Calculated properties

When WCl6 adsorbed on bare Si(100), with buckled dimers (p(2×2)) (coverage 0.85 per nm², reacted: split into WCl3 (on Si) and 3 × Cl (on Si), 3 W-Cl bonds opened) is calculated with ωB97M-V//r²SCAN+rVV10 (remark: the same calculation in r2SCAN+rVV10 missed its lab check; other products may be lower), the reactive chemisorption energy, gas-phase reference (negative = exothermic) is -6.85 eV.